DFT results

tetragonal YAg$_{2}$Zn$_{2}$ [I4/mmm] was studied in SevenNet-l3i5 (machine-learned potential), where its elastic constant C11 equals 79.30 GPa, its elastic constant C12 equals 87.01 GPa, its elastic constant C13 equals 65.58 GPa, its elastic constant C33 equals 111.6 GPa and its elastic constant C44 equals 25.81 GPa.